Formula	Symmetry	System	Method	Remark	Result	experiment
BaSrZr₂O₆	Imm2, orthorhombic	uniaxial strain ε = +1% along [100]	PBE0@PBE	-	theoretical VBM–CBM gap 6.04 eV	-
Mo₄Au₃O₁₂	Im3̄, cubic	(001) in-plane biaxial strain of +1%	r2SCAN	-	average volume per atom 12.1 Å³ per atom	-
Cu₆InGe	P4/mmm, tetragonal	-	PET-OMat-S (machine-learned potential)	-	ΔH_f 0.02 eV per atom	-
GeSiC	I4₁md, tetragonal	-	HSE12	-	average volume per atom 14.0 Å³ per atom	-
YCoIn₅	P4/mmm, tetragonal	uniaxial strain ε = +1.6% along [001]	BLYP	-	average volume per atom 24.6 Å³ per atom	-
Hf3ZrRu4	C2/m	-	PBEsol	-	DOS within ~0.4 eV of E_F 0.305 states/eV per atom; ω_max(Γ) of the simulation cell 226.4 cm-1; relative energy vs. Pmmm ordering 0.032 meV/atom	-
MgTi₃N	Pm3̄m, cubic	-	MS0	-	DOS within ~0.2 eV of E_F 0.613 states/eV per atom	-
CdSc₂CSn	P4/mmm, tetragonal	-	MACE-MPA-0 (machine-learned potential)	without LO-TO splitting	highest optical phonon frequency at Γ 495 cm-1	-
C₅H₄Cl₂OS₂	C2/c, monoclinic	-	r²SCAN+D3(BJ)	-	average volume per atom 14.2 Å³ per atom	-
La₄SbAs₂Te	P2/m, monoclinic	-	PBEsol	-	bulk elastic modulus 66 GPa	-
Mn₂CrGa₃	P4/mmm, tetragonal	-	PBEsol	not the ground state	DOS within ~0.4 eV of E_F 0.770 states/eV per atom; spin polarization around the Fermi energy 23.73 %; max. atomic spin moment m_s 2.569 μ_B	-
HfZrNi₂Si₄	P4mm, tetragonal	at a pressure of 4 GPa	r²SCAN+SOC	-	theoretical VBM–CBM gap 0.00 eV	-
Mn₂Ga₂Si	P3̄m1, trigonal	(0001) in-plane biaxial strain of -2%	r2SCAN	-	magnetic moment 0.93 μB/atom	-
Fe₅Al₄Si	P4/mmm, tetragonal	-	BEEF-vdW	-	DOS within ~0.2 eV of E_F 0.982 states/eV per atom; spin polarization around the Fermi energy -59.37 %; max. atomic spin moment m_s 0.729 μ_B	-
Ta₂WMo₆	C2/m, monoclinic	-	r2SCAN	-	lattice constant a 13.14 Å; unit-cell parameter b 4.490 Å; unit-cell edge length c 5.280 Å; ρ_calc 12.84 g cm⁻³; nearest-neighbor distance averaged over all atoms 2.736 Å; conventional unit-cell parameter β 111.4 °	-
Tl₂Ti₂O₇	C2/m, monoclinic	-	DD-r²SCANH	-	theoretical VBM–CBM gap 3.72 eV	-
Ga₂Al₂P₃Sb	Cm, monoclinic	-	PBEsol	-	polycrystalline longitudinal sound velocity 5.883 km/s; shear sound speed (polycrystalline) 3.343 km/s; Debye temperature from elastic constants 393.8 K	-
Sr₂BiSbO₆	R3̄, rhombohedral	in the Ca₂BiSbO₆ lattice	PBEsol	doubtful	hole eff. mass (directional harmonic avg.) 1.063 m_e	-
Mg2Ti2Ir2InAl	P-4m2	-1% biaxial strain in the (001) plane	HSE06	-	theoretical lowest direct bandgap 1.523 eV; median energy of optical transitions 3.494 eV; E_strained − E_unstrained 0.965 meV/atom; half-trace of the in-plane stress tensor (compression negative) -1.478 GPa	-
cubic ferroferric oxide	-	+3% shear, axes [110] and [001]	r2SCAN	doubtful: the cells may be in different spin or electronic states, so their differences needn't come from the stated change	DOS within ~0.4 eV of E_F 0.372 states/eV per atom; spin polarization around the Fermi energy -74.00 %; E_strained − E_unstrained -1.971 meV/atom	-
Zr₅Se₈Te₂	P3m1, trigonal	(0001) in-plane biaxial strain of -1%	HSE06	-	theoretical VBM–CBM gap 0.00 eV	-
ScInN₂	R3̄m, rhombohedral	-	PBEsol	-	Debye temperature from elastic constants 594.8 K	-
ZrTiN2	C2	-3% biaxial strain in the (010) plane	r2SCAN	-	longest Ti bond length in the first coordination shell 2.269 Å; strain component in the direction normal to (010) 2.147 %	-
NaLiZnS₂	P3m1, trigonal	(0001) in-plane biaxial strain of -0.75%	rSCAN	-	average volume per atom 18.0 Å³ per atom	-
Rb₂Li₄Ac₂BiSb₃	Cm, monoclinic	-	r²SCAN+D3(BJ)-ATM	doubtful: it includes the strain energy of another functional's geometry	ΔH_f -0.95 eV per atom	-
UNi₄Al	F4̄3m, cubic	-	PBEsol	-	lattice constant a 6.788 Å; ρ_calc 10.62 g cm⁻³; nearest-neighbor distance averaged over all atoms 2.522 Å	a = 6.81 Å (UNi5 type (AuBe5 type), cubic, X-ray diffraction)
La₃IrCuNiAl₃	P6̄2m, hexagonal	-	PET-OMat-S (machine-learned potential)	without LO-TO splitting	highest optical phonon frequency at Γ 312 cm-1	-
SrLaZnNbO₆	P1, triclinic	-	MACE-MPA-0 (machine-learned potential)	-	ΔH_f -2.86 eV per atom	-
Ba₂BiTaO₆	C2/m, monoclinic	(010) in-plane biaxial strain of -1.5%	MACE-MPA-0 (machine-learned potential)	-	average volume per atom 16.1 Å³ per atom	-
TaCu	Pm3̄m, cubic	-	SCAN	-	average volume per atom 14.5 Å³ per atom	-
Ca₃HfMn₂O₉	P3̄m1, trigonal	in the Sr₃HfMn₂O₉ lattice	r2SCAN	doubtful	electron effective mass m* 0.63 m_e	-
KCN	R3m	at 10 GPa	r2SCAN	-	theoretical VBM–CBM gap 4.78 eV	-